Calculated properties

With HSE06 ΔSCF on r2SCAN+rVV10 geometries, we obtain for a surface Si atom (bonded to 3 Si, and to C of the adsorbate; 1.9 Å below the adsorbate-free surface's top heavy atom) beside reacted InMe3 (split into C2H6ClIn (with Cl from the slab, with no bond to the surface) and CH3 (on Si)) on Si(100)-(2×1):Cl with Cl–Si–Si–Cl dimers (coverage 0.85 per nm²) (remark: its lab check passed, but had no case like this; other products may be lower) a Si 2p3/2 binding energy (referenced to the vacuum level of the adsorbate-free surface, calibrated to one measured line) of 105.27 eV and a Si 2p3/2 CLS relative to the substrate component of 0.20 eV.